First-principles data

manganese aluminum antimonide Mn2AlSb (P21), +0.8% (100) biaxial strain by GGA-PBE → maximum distance from Mn to its first-shell neighbors 3.164 Å, ε_zz (z normal to the (100) plane) -0.611 %
rubidium vanadium manganese oxide RbVMnO6 (Imma), +2.25% (100) biaxial strain by LDA → maximum distance from Mn to its first-shell neighbors 1.802 Å, ε_zz (z normal to the (100) plane) -1.158 %
Mn2P2O7 (P21/c), +0.8% (001) biaxial strain by LDA (remark: not the ground state) → maximum distance from Mn to its first-shell neighbors 2.243 Å, ε_zz (z normal to the (001) plane) -0.942 %
lanthanum manganese silicide LaMnSi2 (Cmcm), -2% (010) biaxial strain by GGA-PBEsol → maximum distance from Mn to its first-shell neighbors 2.360 Å, ε_zz (z normal to the (010) plane) 1.689 %
manganese cobalt fluoride MnCoF4 (Cmm2), uniaxially strained by -0.8% along [010] by GGA-PBE → maximum distance from Mn to its first-shell neighbors 2.165 Å, average strain perpendicular to the loading direction 0.158 %
manganese zinc aluminum telluride MnZnAl4Te8 (C2), -0.5% (001) biaxial strain by GGA-PBEsol → maximum distance from Mn to its first-shell neighbors 2.671 Å, ε_zz (z normal to the (001) plane) 0.449 %
intermetallic MnFe3Pt2Pd2 (Pmmm), uniaxially strained by +2.4% along [100] by GGA-PBEsol → maximum distance from Mn to its first-shell neighbors 2.679 Å
Mn2IrCo (C2/m), +1% biaxial strain in the (001) plane by GGA-PBEsol (remark: not the ground state) → maximum distance from Mn to its first-shell neighbors 2.633 Å, ε_zz (z normal to the (001) plane) -0.823 %